Br2 O1 Se1 (space group P-1, #2) was studied in HSE06+D3, where its computed energy band gap equals 3.19 eV.
B1 Cu1 Zr1 (space group Cmcm, #63) was studied in r²SCAN, where its magnetic moment equals 0.00 Bohr magnetons per atom.